Calculated properties

At the DFT-r2SCAN level, an O atom (bonded to 1 In and 2 Ga; 2.88 Å from the defect) at an O vacancy holding two H (charge 0; as two H on metals; the missing O was bonded to 3 In and 1 Zn; nearest metals In at 1.8 Å, Zn at 2.0 Å, In at 2.2 Å, In at 2.6 Å and Ga at 3.5 Å) in amorphous InGaZnO4 (a-InGaZnO4) (remark: not checked against measurements; a learned potential made the glass; includes a lasting rearrangement of the glass; with the core hole its sign may differ) shows an initial-state O 1s binding-energy shift (relative to its element's mean in the defect-free film) of 0.10 eV and an initial-state O 1s binding-energy shift (relative to the same atom without the defect) of -0.07 eV.